{"compound": "silicon (Si)", "space_group": "Fd-3m, No. 227", "system": "recoiling Si atom, bonded to 4 Si, 144-atom cell at 0 K, kicked along [1 0.28 0.54], 26° from pointing at a bonded neighbour, on a line that passes 1.0 Å from the Si atom 2.1 Å ahead, one trajectory after a recoil of 20.6 eV", "method": "r2SCAN molecular dynamics", "E_pot(t = 36.37 fs) − E_pot(perfect crystal) [eV]": 10.56, "E_pot(t = 56.44 fs) − E_pot(perfect crystal) [eV]": 14.50, "E_pot(t = 83.03 fs) − E_pot(perfect crystal) [eV]": 17.11}
{"compound": "ordered Si0.5Ge0.5", "space_group": "F-43m, No. 216", "system": "recoiling Ge atom, bonded to 4 Si, 144-atom cell at 0 K, kicked about 3° off [-1-1-1], 3° from pointing at a bonded neighbour, on a line that passes 0.1 Å from the Si atom 2.4 Å ahead, one trajectory after a recoil of 11.9 eV", "method": "r²SCAN", "remark": "not checked against measurements", "max. PE over trajectory frames (perfect lattice taken as zero) [eV]": 9.87}
{"compound": "HfO2", "system": "recoiling O atom, monoclinic baddeleyite structure, axes a < b < c, β = 99°, bonded to 3 Hf, 192-atom cell at 0 K, kicked along [-1 -0.35 0.36], 68° from pointing at a bonded neighbour, on a line that passes 0.8 Å from the Hf atom 3.5 Å ahead, one trajectory after a recoil of 35.7 eV", "method": "r²SCAN", "remark": "not checked against measurements", "max. PE over trajectory frames (perfect lattice taken as zero) [eV]": 24.52}
{"compound": "silica (SiO2)", "system": "recoiling O atom, α-quartz structure, bonded to 2 Si, 180-atom cell at 0 K, kicked along [-0.02 0.02 0.01 -1], 43° from pointing at a bonded neighbour, on a line that passes 1.1 Å from the Si atom 1.2 Å ahead, one trajectory after a recoil of 22.6 eV", "method": "r2SCAN molecular dynamics", "E_pot(t = 313.57 fs) − E_pot(perfect crystal) [eV]": 12.44}
{"compound": "silicon carbide (SiC)", "space_group": "P63mc, No. 186", "system": "recoiling C atom, 4H polytype, on one of the polytype's inequivalent sites, bonded to 4 Si, 192-atom cell at 0 K, kicked along [0.59 -1 0.41 -0.04], 34° from pointing at a bonded neighbour, on a line that passes 0.4 Å from the C atom 3.0 Å ahead, one trajectory after a recoil of 29.7 eV", "method": "r2SCAN molecular dynamics", "E_pot(t = 23.71 fs) − E_pot(perfect crystal) [eV]": 18.62, "E_pot(t = 36.92 fs) − E_pot(perfect crystal) [eV]": 24.09, "E_pot(t = 53.53 fs) − E_pot(perfect crystal) [eV]": 22.96, "E_pot(t = 81.2 fs) − E_pot(perfect crystal) [eV]": 20.82, "E_pot(t = 122.01 fs) − E_pot(perfect crystal) [eV]": 20.80, "E_pot(t = 180.84 fs) − E_pot(perfect crystal) [eV]": 20.07}
{"compound": "Al2O3", "system": "recoiling O atom, corundum structure, bonded to 4 Al, 190-atom cell at 0 K, kicked along [-0.2 -0.8 1 -0.17], 61° from pointing at a bonded neighbour, on a line that passes 0.9 Å from the Al atom 3.1 Å ahead, one trajectory after a recoil of 24.8 eV", "method": "PBEsol on r2SCAN geometries", "remark": "not checked against measurements", "max. PE over trajectory frames (perfect lattice taken as zero) [eV]": 18.85}
{"compound": "silicon nitride (Si3N4)", "system": "recoiling Si atom, β-Si3N4 structure, bonded to 4 N, 182-atom cell at 0 K, kicked about 3° off [10-10], 51° from pointing at a bonded neighbour, on a line that passes 1.1 Å from the Si atom 2.8 Å ahead, one trajectory after a recoil of 35.7 eV", "method": "RPBE on r2SCAN geometries", "remark": "not checked against measurements", "max. PE over trajectory frames (perfect lattice taken as zero) [eV]": 26.99}
{"compound": "Ge", "space_group": "Fd-3m", "system": "recoiling Ge atom, bonded to 4 Ge, 144-atom cell at 0 K, kicked along [-1 -0.48 0.9], 16° from pointing at a bonded neighbour, on a line that passes 0.7 Å from the Ge atom 2.4 Å ahead, one trajectory after a recoil of 13.1 eV", "method": "r2SCAN molecular dynamics", "E_pot(t = 668.45 fs) − E_pot(perfect crystal) [eV]": 8.45}
{"compound": "GaAs", "space_group": "F-43m", "system": "recoiling As atom, bonded to 4 Ga, 144-atom cell at 0 K, kicked along [-0.2 -1 -0.57], 29° from pointing at a bonded neighbour, on a line that passes 1.2 Å from the Ga atom 2.1 Å ahead, one trajectory after a recoil of 22.6 eV", "method": "HSE06 on r2SCAN geometries", "remark": "not checked against measurements", "max. PE over trajectory frames (perfect lattice taken as zero) [eV]": 18.90}
{"compound": "magnesium oxide (MgO)", "space_group": "Fm-3m, No. 225", "system": "recoiling Mg atom, bonded to 6 O, 184-atom cell at 0 K, kicked along [-0.1 0.11 -1], 8° from pointing at a bonded neighbour, on a line that passes 0.3 Å from the O atom 2.1 Å ahead, one trajectory after a recoil of 97.2 eV", "method": "HSE06 on r2SCAN geometries", "remark": "not checked against measurements", "max. PE over trajectory frames (perfect lattice taken as zero) [eV]": 66.36}
{"compound": "aluminum nitride (AlN)", "space_group": "P63mc, No. 186", "system": "recoiling N atom, wurtzite structure, bonded to 4 Al, 192-atom cell at 0 K, kicked along [0.45 -1 0.55 0.56], 32° from pointing at a bonded neighbour, on a line that passes 1.0 Å from the Al atom 1.6 Å ahead, one trajectory after a recoil of 22.6 eV", "method": "HSE06 on r2SCAN geometries", "remark": "not checked against measurements", "max. PE over trajectory frames (perfect lattice taken as zero) [eV]": 18.56}
{"compound": "disilicon dinitride oxide (Si2N2O)", "system": "recoiling N atom, sinoite structure, axes c < b < a, bonded to 3 Si, 200-atom cell at 0 K, kicked along [0.34 0.45 -1], 51° from pointing at a bonded neighbour, on a line that passes 1.3 Å from the Si atom 1.1 Å ahead, one trajectory after a recoil of 17.2 eV", "method": "r2SCAN molecular dynamics", "E_pot(t = 2.92 fs) − E_pot(perfect crystal) [eV]": 2.08, "E_pot(t = 3.66 fs) − E_pot(perfect crystal) [eV]": 3.04, "E_pot(t = 5.16 fs) − E_pot(perfect crystal) [eV]": 4.78, "E_pot(t = 7.58 fs) − E_pot(perfect crystal) [eV]": 6.36, "E_pot(t = 12.23 fs) − E_pot(perfect crystal) [eV]": 9.77, "E_pot(t = 18.07 fs) − E_pot(perfect crystal) [eV]": 12.51}